DFT results

| Formula | Symmetry | Case | Theory | Remark | Result |
|---|---|---|---|---|---|
| Ti3Ru3GeSi2 | P-62m, #189 | - | SevenNet-0 (machine-learned potential) | - | bulk modulus 161 GPa |
| CuPbOS | P4/nmm, #129 | - | MACE-MPA-0 (machine-learned potential) | doubtful: it includes the strain energy of another functional's geometry | formation energy -0.44 eV per atom |
| Pd5Ag2S | I4mm, #107 | - | vdW-DF-C09 | - | formation energy -0.13 eV per atom |
| AgCd2GaSe4 | Pm | - | DFT (LDA) | - | volume 25.8 Å³ per atom |
| Ga2B2N3Sb | P3m1, #156 | - | rev-vdW-DF2 | - | density of states within about 0.2 eV of the Fermi level 0.176 states/eV per atom |
| YInPbCl6 | P312, #149 | - | DFT (PBEsol) | - | mean electron effective mass 1.05 electron masses |
| YFeC2 | P4/nmm, #129 | - | DFT (r2SCAN) | doubtful | formation energy -0.27 eV per atom |
| ScZrTaO6 | P42nm | +2.25% shear strain between [001] and [110] | hybrid DFT (HSE06) | - | calculated band gap 4.89 eV |
| InBiSb2S3Te3 | Cm, #8 | Cm order with 67% unlike pairs | rev-vdW-DF2 | - | formation energy -0.28 eV per atom |
| Cs2NiBrCl5 | I4mm | +2.4% biaxial strain in the (001) plane, other dimensions held | DFT (PBEsol) | doubtful | hole mass (harmonic mean over directions) 1.675 m_e |
| BClBrI | P21/m, #11 | -1% biaxial strain in the (010) plane | HSE06+D3 | - | longest distance from Cl to its first shell of neighbours 1.728 Å |
| Ni3In | Pm-3m, #221 | no spin | DFT (LDA) | doubtful: it includes the strain energy of another functional's geometry | energy relative to the ferromagnetic start -0.40 meV per Ni atom |
| C18H10Cl2O2Se2 | P-1, #2 | at 2 GPa | HSE06+D3 | - | calculated band gap 1.74 eV |
| VRhCoNi | Pmmm | - | DFT (PBEsol) | - | net magnetic moment 0.17 μB per atom |
| CuGaSi2O6 | R3, #146 | at 5 GPa | DFT (PBEsol) | doubtful | hole mass (harmonic mean over directions) 4.026 m_e |
| CaFeNiSi2 | C2, #5 | - | DFT (r2SCAN) | - | formation energy -0.47 eV per atom |